{"compound": "fluorite CoSi2 Σ11 (113)[1-10] STGB containing Mo substituted for Co", "system": "areal solute density 1.07 atoms/nm²", "method": "PBEsol", "remark": "not checked against measurements", "segregation energy from the same sort of site in bulk CoSi2 (negative if bound) at the most stable site [eV]": -2.14}